DFT results

We ran RPBE-D3//r2SCAN+rVV10 on Si(OEt)4 adsorbed on dried amorphous SiO2, with strained, exposed Si and 1.4 free OH per nm² (coverage 0.69 per nm², reacted: split into SiC6H15O3 (on O) and C2H5O (on Si), 1 Si-O bond opened) (remark: the same calculation in r2SCAN+rVV10 missed its lab check; one small patch, and a learned potential made the glass; the surface is metastable, as it has a lower form; other products may be lower) and found that its reactive adsorption energy relative to the gas-phase molecule (negative = exothermic) is -2.07 eV.

We ran DLPNO-CCSD(T)/CBS//B3LYP-D4 plus ωB97M-V/SMD solvation on the aqueous cleavage of the Si-N bond of SiF3-NHSiH3 (a cluster model of silicon nitride) by NH2O⁻ (3 further explicit waters, etchant at 1 mol/L, an alternative to the lowest path found, associative path) (remark: this method missed its lab check; rough, as a constrained structure stands in for a saddle; ωB97M-V's Si-N barriers are far below those from measured etch rates) and found that its activation free energy at 25 °C (largest rise from the reactants or any earlier minimum) is 44.3 kJ/mol.

When gaseous TaO(OMe)2 (name: dimethoxooxotantalum) is calculated with CCSD(T)//ωB97X-D3(BJ) (remark: not checked against measurements), the first vertical ionization energy is 7.69 eV, the adiabatic ionization potential is 7.23 eV, the electron affinity (vertical) is 0.96 eV, the EA_adiab is 1.11 eV and the vertical detachment energy of the anion is 1.19 eV.

We ran r2SCAN on V_O defect in the interface region of Al$_2$O$_3$ on GaN(0001) (4.8 Å into the amorphous Al2O3 from interface 1, the Ga face, (0001), of GaN against Al2O3, total charge 0, reaction: the O vacancy + H2 → 2 H on its cations) (remark: one path at one site in one model; not checked against measurements) and found that its activation energy of the forward reaction is 0.98 eV, its backward barrier is 2.14 eV and its ΔE$_{rxn}$ is -1.16 eV.

We ran LDA on a parallel bilayer of SnS2 on H-MoTe2 in AbA CaB stacking (sites lettered from the bottom, anions in capitals, strained to a common lattice) (remark: not checked against measurements; rough, as the gap is nearly or fully closed) and found that its VBM relative to the vacuum level above is -5.354 eV and its CBM vs. vacuum (top surface) is -5.339 eV.

When AlHI$_2$ on the mixed aluminum/nickel-terminated NiAl (110) surface is calculated with rev-vdW-DF2, the zero-point energy change on adsorption (ΔZPE) is 0.02 eV, the q$_{Bader}$(ads) is 0.10 e, the adsorbate-induced work function change, one adsorbate per 0.94 nm² is 0.18 eV and the top harmonic vibrational frequency of the adsorbed species is 1596 1/cm.

We ran r2SCAN with spin–orbit coupling on orthorhombic TaReSi (Ima2) (r2SCAN structure, axes c < a < b) and found that its ballistic conductance per unit area across the (111) plane is 0.170 ×10¹⁵ S/m².

We ran optB88-vdW//rev-vdW-DF2 on an adlayer of NO on Ni/Si-terminated NiSi(111) (1.16 nm² cell) (remark: not checked against measurements) and found that its coverage-averaged adsorption energy at 0.9/nm², per adsorbate, negative when stable is -2.85 eV.